4H-carborundum in P6_3mc, complex formed by vanadium incorporated on the Si sublattice and a native C interstitial, 4H polytype, charge +2, Cs symmetry, local vibrational mode: the 2nd highest of 3 found about its light atoms, mostly of atoms other than the defect's C, in a phonon gap by r2SCAN meta-GGA (remark: further local modes may be missing) -> modal kinetic energy fraction (one C at 1.47 Å from the defect C) 0.55, normalised kinetic energy distribution (KED) weight of the Si atom contributing more to the mode out of 2 nearby 0.08, mode kinetic energy fraction on the smaller contributor of 2 nearby Si atoms 0.07, modal kinetic energy fraction (one C at 1.44 Å from the defect C) 0.04
gallium(III) nitride, complex formed by Si incorporated on the Ga sublattice and a Ga monovacancy, charge -1, C1 symmetry, local vibrational mode: the 4th highest of 6 found about its light atoms, in a phonon gap by r2SCAN meta-GGA (remark: the defect has a further local mode, which wasn't calculated) -> mode kinetic energy fraction on N at 1.69 Å from the defect's Si 0.35, kinetic energy distribution (KED) fraction for the Si atom in the defect 0.22, mode kinetic energy fraction on N at 1.80 Å from the defect's Si 0.10, mode kinetic energy fraction on N at 1.79 Å from the defect's Si 0.08, normalised kinetic energy distribution (KED) weight of the Ga atom contributing more to the mode out of 2 nearby 0.07, mode kinetic energy fraction on the smaller contributor of 2 nearby Ga atoms 0.07
zinc(II) oxide, complex formed by N incorporated on the O sublattice and Si incorporated on the Zn sublattice, charge +1, Cs symmetry, local vibrational mode: the 6th highest of 10 by r2SCAN meta-GGA (remark: may lie within the host's longitudinal optical band) -> kinetic energy distribution (KED) fraction for the N atom in the defect 0.61, kinetic energy distribution (KED) fraction for the most strongly contributing of 3 O atoms located 1.69 Å from the defect Si 0.07, KE(O)/KE(mode) for O at 1.69 Å from defect Si (2nd highest ratio of 3 such atoms) 0.05, kinetic energy distribution (KED) fraction for the Si atom in the defect 0.03, KE(O)/KE(mode) for O at 1.69 Å from defect Si (3rd highest ratio of 3 such atoms) 0.03, vibration angle of the defect's N atom with respect to the c-axis 44 °